Simulation summary

At the revPBE level, Pt2PdNiSi4 [#6] shows a calculated energy band gap of 0.00 eV.